At the r2SCAN+rVV10 level, RbK3(SeO3)2 (space group P-3) shows a magnetic moment of 0.00 μB/atom. According to r2SCAN, GaTcSi (space group P4/nmm) has a magnetic moment of 0.00 μB/atom. According to r2SCAN, Mo2Nb3Ti4 (space group P-1) has a magnetic moment of 0.00 μB/atom. According to r2SCAN+rVV10, Cs2ZrO3 (caesium zirconate) (space group Cmcm) has a magnetic moment of 0.00 μB/atom. At the r2SCAN+rVV10 level, BiRh2Y5 (space group I4/mcm) shows a magnetic moment of 0.00 μB/atom. At the r2SCAN level, SrGa2 (strontium digallide) (space group P6/mmm) shows a magnetic moment of 0.00 μB/atom. According to r2SCAN, ZnCN2 (space group R-3m) has a magnetic moment of 0.00 μB/atom. According to revTPSS, Y4As3 (space group I-43d) has a magnetic moment of 0.00 μB/atom. According to r2SCAN+U, V4FeNiO12 (space group C2) (remark: the magnetic order is undecided) has a magnetic moment of 0.33 μB/atom. At the r2SCANh level, Sr2GeO4 (space group P21/c) shows a magnetic moment of 0.00 μB/atom. At the r2SCAN level, HfSb (space group Cmcm) shows a magnetic moment of 0.00 μB/atom. According to r2SCAN, TiZnCu2Se4 (space group Pmn21) has a magnetic moment of 0.00 μB/atom. At the r2SCAN+rVV10 level, Mn2LaGeN (space group Cmcm) shows a magnetic moment of 0.00 μB/atom. At the r2SCAN level, LaPd2P2 (space group I4/mmm) shows a magnetic moment of 0.00 μB/atom. At the r2SCAN level, Hf7Te (space group Fm-3m) shows a magnetic moment of 0.00 μB/atom. According to r2SCAN, BaSr3Sn4O12 (space group Pm) has a magnetic moment of 0.00 μB/atom.